Simulation summary

crystal; case; theory; remark; ε(+2/+1) − E_VBM (orthorhombic HfO2) [eV]; ε(+1/0) − E_VBM (orthorhombic HfO2) [eV]
O vacancy near the o-HfO2(100)/a-SiO2 interface; 3.0 Å from interface 1 in a-SiO2, coordinated by 2 Si; HISS; "one site in one model; a metastable level in HSE06; the same calculation in HSE06 missed its lab check"; 3.40; 2.44